{"compound": "clean NiSi(010) slab (Miller indices referred to the Pnma cell with b shortest)", "system": "Mo atom (in C5MoO5; bonded to 5 C, and to Si and 2 Ni of the surface) of reacted Mo(CO)6 (split into C5MoO5 (on Ni and Si) and CO (on Ni)), at a coverage of 0.89/nm²", "method": "r2SCAN+rVV10", "remark": "the thin slab distorts; the surface is metastable, as it has a lower form; other products may be lower", "Mo-C bond length (min) [Å]": 2.01, "largest bonded Mo–C distance [Å]": 2.08, "Mo–Si bond length to the surface [Å]": 2.59, "minimum adsorbate–substrate bond length d(Mo–Ni) [Å]": 2.88, "longest Mo–Ni(surf) bond length [Å]": 2.98, "vertical distance above the highest heavy atom of the adsorbate-free surface [Å]": 2.5}
{"compound": "clean NiAl(110)", "system": "Mo atom (in C5MoO5; bonded to 5 C, and to 2 Ni and 2 Al of the surface) of reacted Mo(CO)6 (split into C5MoO5 (on Al and Ni) and CO (on Ni)), at a coverage of 1.08/nm²", "method": "r2SCAN+rVV10", "remark": "other products may be lower", "Mo-C bond length (min) [Å]": 1.99, "largest bonded Mo–C distance [Å]": 2.06, "minimum adsorbate–substrate bond length d(Mo–Ni) [Å]": 2.88, "longest Mo–Ni(surf) bond length [Å]": 2.90, "minimum adsorbate–substrate bond length d(Mo–Al) [Å]": 3.04, "longest Mo–Al(surf) bond length [Å]": 3.05}